Calculated properties

RPBE on rescaled r2SCAN geometries predicts that cleavage through a sheet of Ge on Si sites in the (001) plane of MoSi2 (I4/mmm) (C11b structure, 2.44 Ge per nm² or 1 per 4 primitive cells of the plane, neutral cell, cut between atomic planes 1.33 Å apart, with Si outermost on both sides) (remark: not checked against measurements) has a change in relaxed work of separation per Ge atom (bulk-to-surface segregation energy, negative if embrittling) of -0.95 eV, a relative change in relaxed work of separation with respect to the pure crystal of -8.4 % and a relaxed W_sep (total for the two surfaces) of 3.98 J/m².
TASK on r2SCAN geometries predicts that Sb-substituted GaN (P63mc, N-site dopant fraction 6.25%, dopant concentration 2.7×10²¹ cm⁻³) (neutral dopants on a regular lattice, r2SCAN cell of the dopant-free crystal, SOC off) (remark: not checked against measurements; the valence band edge is ill-defined) has a calculated mean energy of the third-lowest impurity band in the gap (above the valence band edge) of 1.59 eV, a calculated bottom of the third-lowest impurity band in the gap (above the valence band edge) of 0.73 eV, a calculated top of the third-lowest impurity band in the gap (above the valence band edge) of 2.25 eV, a filling of the third-lowest impurity band in the gap of 100 %, a share on Sb of the third-lowest impurity band in the gap of 42 % and a share on Sb's neighbors of the third-lowest impurity band in the gap of 22 %.